First-principles data

amorphous 1:3:2 indium-gallium-zinc oxide, 11 O atoms (those within 4 Å of the defect) at an O vacancy (charge +2; the missing O was bonded to 1 In and 3 Ga; nearest metals Ga at 2.2 Å, In at 2.3 Å, Ga at 2.5 Å, Ga at 2.6 Å and Ga at 3.0 Å) by r2SCAN (remark: not checked against measurements; a learned potential made the glass; without the cell's charged background, about 0.2 eV higher per unit of positive charge) → mean initial-state ΔE_B(O 1s) relative to the same atoms with no defect 0.08 eV
gas-phase reaction Sn(OiPr)4 + NH3 → Sn(NH2)(OiPr)3 + iPrOH by ωB97M-V//PBE0-D3(BJ) (remark: not checked against measurements; the saddle lies below the separated products; the barrier from the reactants' complex may be much higher) → apparent enthalpy barrier of the single step at 298 K, relative to infinitely separated reactants 14.6 kJ/mol, ΔG^‡ at 298 K, 1 bar for one step, referenced to isolated reactants 59 kJ/mol, ΔG^‡ at 500 K, 1 bar for one step, referenced to isolated reactants 90 kJ/mol, ΔG^‡ at 700 K, 1 bar for one step, referenced to isolated reactants 119 kJ/mol
Sn7La3 [#65], structure optimized with r2SCAN, axes chosen so that b > c > a by PBEsol → G/A (ballistic) across (111) 0.330 ×10¹⁵ S/m²
Ti4/W(110), lowest-energy isomer identified, without surface reaction by RPBE (remark: the same calculation in r2SCAN+rVV10 missed its lab check) → −E_form per atom of the adsorbed cluster, relative to isolated adatoms (positive = stable) 0.25 eV, energy cost of splitting off one atom as an isolated adatom 0.43 eV, formation energy per metal atom (reference: bulk metal) -0.36 eV, binding energy per atom relative to free atoms (positive = bound) 5.17 eV, energy to split into supported clusters of 2 and 2 atoms 0.60 eV
otherwise clean silicon (001) surface with 2×1 periodicity and a single phosphorus atom immediately below the reaction site, reaction H* + H* → H2(g) (recombinative desorption) at neighbouring atoms of two dimers in one row (Si-H and Si-H), slab model with a 2.36 nm² lateral cell by rev-vdW-DF2//r2SCAN+rVV10 (remark: not checked against measurements; a bare dimer is flat rather than buckled in some state) → energy change of reaction, final state = separated products 1.75 eV, surface reaction energy excluding product desorption 2.25 eV
amorphous silicon oxyfluoride (SiOF) whose F atomic fraction is 7% (represented by Si36F8O68), reaction Si-F + H2O → Si-OH + HF of one molecule with one Si-F bond, local environment of one 1.59 Å bond selected for an energetically low transition state: target Si linked to 1 F and 3 O, outgoing F to 1 Si by r2SCAN+rVV10 (remark: this method missed its lab check on reaction energies; the glass is a bond-switching model) → reaction energy (relative to the gas-phase molecule and pristine glass, by-product in the gas phase, negative if exothermic) 0.29 eV
amorphous Si3N4 with surface densities of 4.3 NH2 and 4.3 NH per nm², reaction Ru(tmm)(CO)3 → Ru(tmm)(CO)2* + CO (Ru(tmm)(CO)3 = tricarbonyl(trimethylenemethane)ruthenium) at a full inhibitor layer of hexafluoroacetylacetone (enol) (bound by Hhfac + NH2* → C5HO2F6* + NH3; 1.7 per nm²), 1.16 nm² of surface per supercell by r2SCAN+rVV10 (remark: an unconfirmed saddle; one patch of a glass that a learned potential made; the slab has a lower form) → Bader charge on the reacting N atom in the transition state -1.53 e, Bader charge on the reacting Ru atom in the transition state 0.86 e, Bader charge on the reacting C atom in the transition state 1.08 e
antipolar orthorhombic (Pbca) ZrO2 with Y on 6.25% of the cation sites and Nb on 6.25% of the cation sites, clamped to the polar phase's (001) plane at 0% biaxial strain, in its own lowest orientation, one quasi-random Zr28Y2Nb2O64 cell by r2SCAN+rVV10 → V per cation 33.71 Å³, average in-plane stress (positive = tensile, negative = compressive) -0.3 GPa
Si2ON2 [Cmc21], interstitial Cr by DD-RSH-CAM (remark: a lower state may be missing; this method missed its lab check on levels) → zero-phonon line (ZPL) for electron capture at q = +2 4.84 eV, reorganisation energy λ for electron capture by a centre of charge +2 1.54 eV, average vibrational quantum for electron capture by a centre of charge +2 67 meV, lower bound on the Huang–Rhys factor S for electron capture in charge state +2 22.9, classical CC-diagram barrier to nonradiative electron trapping by a defect of charge +2 1.77 eV, vertical emission energy for radiative electron capture by the +2 state 3.30 eV
Ru(0001) with 4.0 F per nm² on its terrace, etch step *RuOF2 + *F → RuOF3(g) (the Ru is an adatom, and takes F from the terrace), 1.01 nm² cell by RPBE//r2SCAN+rVV10 (remark: not checked against measurements) → reaction energy with the product kept adsorbed in its lowest-energy geometry found 0.40 eV
thermal ALD, film: NbSi2, starting surface: NbSi2(10-12), Si-terminated, pulse sequence: Nb(CH3)3Cl2, Si2H6, doses: 10 Pa for 2 s then 100 Pa for 10 s, with 5 s purges by a mean-field microkinetic model on RPBE//rev-vdW-DF2 (worse than guessing on published processes) (remark: this model missed its lab check; the model has no sink for the precursor's carbon, so any that stays limits growth; some by-products' volatility is assumed; saturation is unsure, as dense layers rebuild the surface; no growth of NbSi2; that may be false, as this functional puts deposition too far uphill) → net growth per cycle (GPC) of Nb at 100 °C 0.00 atoms/nm², net growth per cycle (GPC) of Si at 100 °C 0.00 atoms/nm², net growth per cycle (GPC) of Nb at 200 °C 0.00 atoms/nm², net growth per cycle (GPC) of Si at 200 °C 0.00 atoms/nm², net growth per cycle (GPC) of Nb at 300 °C 0.00 atoms/nm², net growth per cycle (GPC) of Si at 300 °C 0.00 atoms/nm²
amorphous SiO2 with 4.1 OH groups/nm², C atom (in a molecule with no bond to the surface; bonded to 3 H and N; one of 6 alike) of intact adsorbed SiH(NMe2)3, adsorbed at a surface density of 0.69 × 10¹⁴ per cm² by r2SCAN on r2SCAN+rVV10 geometries (remark: one small patch, and a learned potential made the glass; the surface is metastable, as it has a lower form) → initial-state Bader charge of C (no core hole) 0.31 e, Bader charge on core-ionised C, counting the hole's positive charge -0.80 e, Bader electrons gained by the adsorbate upon core-hole creation (overestimates the charge transfer) 0.07, initial-state ΔBE(C 1s) range across like atoms (max − min) 0.62 eV
rock-salt Al0.67Sc0.33N with 12.5% Si substitution and 4.17% compensating cation vacancies (both per cation site), no applied stress, one SQS realization with cell contents Al24Sc16Si6N48 by r2SCAN (remark: not checked against measurements) → a-axis length 4.206 Å
aqueous cleavage of the Si-O bond of Si(OH)2-O in the ring Si(OH)2O(SiH2O)3 (a cluster model of SiO2) by HF with H3O⁺, 3 extra explicit H2O, [preassociated etchant] = 1 M, associative mechanism by PBE0-D3(BJ)/SMD//B3LYP-D4 (remark: this method missed its lab check) → ΔG of the reactant complex vs. separated reactants (25 °C) 20.1 kJ/mol, G_rel of the 1st TS (Si–F formation with 3-fold H transfer, 25 °C, separated reactants as reference) 66.9 kJ/mol, Gibbs free energy change for forming the intermediate adduct from the separated reactants at 25 °C 34.8 kJ/mol, ΔG(separated reactants → TS2) for Si–O bond cleavage with 2 transfers of H at 25 °C 56.1 kJ/mol, relative free energy of the product complex (PC) at 25 °C, with the sum of the isolated reactants set to zero 13.7 kJ/mol
the reaction MoO2Cl2* + Zn* → MoO2Cl* + ZnCl* on Mo(110) precovered with 14.3 Zn per nm², 1.12 nm² cell by r2SCAN+rVV10//rev-vdW-DF2 (remark: the same calculation in rev-vdW-DF2 missed its lab check on clean surfaces' barriers; the barrier may be too low, as DFT didn't follow the whole path; DFT didn't follow the whole path; the top lies below the separated reactants or products) → reaction barrier referenced to the separately adsorbed reactants -0.14 eV
Sn solute atom in the Σ9 (221)/[1-10] symmetric tilt GB of face-centred cubic Au, Au-site substitution, d = 2.5 Å from the GB plane, GB area per solute 0.77 nm² by r2SCAN (remark: this method missed its lab check) → E_seg relative to a substitutional site in bulk Au (negative if bound) -0.27 eV
single Mn atom on freestanding 1T-TiS2 monolayer with one S vacancy in the top S layer, TS for passing through the sheet by r2SCAN+rVV10 → E_def of the sheet 2.32 eV
amorphous oxide of In and Ga in the atomic ratio 1:5, Ga atom (bonded to 4 O at 1.81 to 1.88 Å) (the higher in coupling of 2 such), undefected host, quenched structure no. 2 by r2SCAN (remark: such values missed their lab check; a learned potential made the glass) → ⁷¹Ga NMR quadrupolar coupling parameter C_Q -13.0 MHz, electric field gradient asymmetry parameter 0.76
Si–Si acid hydrolysis of Si(SiH3)(OH)2-SiH3 (silicon cluster model, aqueous, with H3O⁺), 3 additional explicit water molecules, 1 M etchant, direct pathway without adduct formation by PBE0-D3(BJ)/SMD//B3LYP-D4 (remark: this method missed its lab check; probably too high, as the hydronium must stay beside the bond) → Gibbs free energy barrier at 25 °C (largest rise from the reactants or any preceding minimum) 135.3 kJ/mol, log₁₀(k_TST/s⁻¹) per bond (25 °C, [etchant] = 1 M) -10.9
amorphous Ga2O3 with an O vacancy, 180-atom model no. 3, E_F = E_CBM, chemical potential from ½O2 by HISS (remark: a learned potential made the glass; not checked against measurements) → formation energy of the most stable site plus percolation barrier for migration, charge +2 6.14 eV
initially bare amorphous HfO2, after replacing 7.5 O per nm² by 2 F each, 1.20 nm² cell by HSE06//r2SCAN+rVV10 (remark: a rebuilt layer, which a real surface needn't reach; one patch of a glass that a learned potential made; the slab may be too thin) → highest occupied state of the slab's upper half relative to the vacuum level -9.70 eV, lowest empty level of the top half of the slab, measured from vacuum -3.95 eV
Ge dangling bond back-bonded to two Ge and one O near the Al2O3/Ge(001) interface, 0.8 Å deep in Ge, interface 1, top Al2O3/Ge(001) interface by HISS (remark: one site in one model; the same calculation in HSE06 failed its lab check on Si and SiC) → effective electron correlation energy, U_eff, of the defect in charge state 0 0.59 eV
MoSi2 [#139], unsupported (110) film with a thickness of 0.68 nm, made, slab of 3 atomic layers, ordered F adlayer (5.6 atoms/nm²) on the top surface, 300 K, transport along [1-10] by r2SCAN (remark: not checked against measurements) → conductance per unit width in the ballistic limit 3.72 G₀/nm, ballistic electrical conductance divided by cross-section area 0.425 ×10¹⁵ S/m², (G_bal/A)/(G_bal/A)_bulk 3.77, electrical conductivity normalized to the bulk value for the same constant relaxation time 2.67, G_bal/G_bal,clean along the same crystal direction 0.651
Nb_Mo defect in a free-standing 2H-MoSe2 monolayer by dielectric-dependent range-separated hybrid r2SCAN (remark: such values missed their lab check) → ε(0/−) − E_v 0.81 eV, E_c − ε(0/−) 1.62 eV, position of the 0/-1 defect transition level relative to E_vac -5.17 eV